Formula & Space group & Theory & Surface energy per unit area [J m-2] \\
\hline
tetragonal K8CsBr(116) slab & I4/mmm & r2SCAN+rVV10 & 0.2 \\